DFT results

With DFT (r2SCAN), we obtain for monoclinic Ga₂MnMg₆ [Cm] a modulus of rigidity (G) of 25.1 GPa, a modulus of elasticity of 64.1 GPa, a Poisson's ratio ν of 0.28, a D_calc of 3.20 g/cc, a bulk modulus of elasticity of 47.2 GPa and a universal elastic anisotropy index of 0.22.

Calculations on orthorhombic In₄HfMg₂ [Cmmm] with DFT (r2SCAN) yield a modulus of rigidity (G) of 31.9 GPa, a modulus of elasticity of 81.3 GPa, a Poisson's ratio ν of 0.28, a D_calc of 6.78 g/cc, a bulk modulus of elasticity of 60.2 GPa and a universal elastic anisotropy index of 0.31.